First-principles data

PtAl35N36 (platinum aluminum nitride) (space group P3m1, #156) by HSE06 hybrid DFT -> calculated band gap 1.91 eV
Zr3Ru3Ge2B (space group P-62m, #189), (11-21) facet by r2SCAN meta-GGA (remark: on the RuB side of (11−21), with the saddle 0.67 eV below the gas) -> dissociative adsorption barrier of gas-phase H2O (r2SCAN) 0.00 eV
Ag4Hg3Sn2Se9 (silver mercury tin selenide) (space group P1, #1) by HSE06 hybrid DFT -> calculated band gap 0.83 eV
Ti2ReB2 (titanium rhenium boride) (space group P4/mbm, #127) by r2SCAN meta-GGA -> magnetization M 0.00 μB/atom
K2PdBr4 (potassium palladium bromide) (space group P4/mmm, #123), (100) facet by r2SCAN+rVV10 -> E_surf 0.24 J/m^2
BaBi2S4 (barium bismuth sulfide) (space group P-6, #174), (21-30) facet by r2SCAN+rVV10 (remark: perhaps lowered by a distortion) -> E_surf 0.81 J/m^2
Sr8Cu16O15S (space group Fmm2, #42) by HSE06 hybrid DFT -> calculated electronic band gap E_g with SOC included 3.11 eV, crystallographic density D_x 5.41 g/cc, energy above the convex hull of competing phases 82 meV per atom
CaNi4Ga2 (space group P42/mnm), (310) surface by RPBE -> DFT-RPBE adsorption energy E_ads of N -0.50 eV